First-principles data

We ran r2SCAN+rVV10 with HSE06 band edges on the Er2O2Se(0001)/Si(111) interface, coincidence cell 4 (remark: 4f levels left out) and found that its valence band offset (Er2O2Se relative to Si) is -1.25 eV and its conduction band offset (Er2O2Se relative to Si) is 0.613 eV.